We ran r²SCAN on the 193Ir Mössbauer effect in Ti2NbIr [Ama2] and found that its isomer shift against Ir metal (Ir) is 1.93 mm/s.
When the 193Ir Mössbauer effect in PbMnIrO6 [P-31c] is calculated with r²SCAN, the isomer shift against Ir metal (Ir) is 0.61 mm/s.